Si: the Si(001) surface with 1 Sb, 1 Si and 3 H added, structure a7790f was studied in PBEsol, where its energy relative to the initial configuration equals -0.37 eV.